Simulation summary

According to RPBE, the NiP (100) surface (space group Pbca) (slab: large) has an E_ads(C) from RPBE of 2.85 eV.
At the RPBE level, the Fe₃ZrGe₂ (011) surface (space group Pmmn) (slab: large) shows an E_ads(C) from RPBE of 0.57 eV, an E_ads(O) from RPBE of -2.96 eV and a carbon adsorption energy minus oxygen adsorption energy calculated with the RPBE functional of 3.54 eV.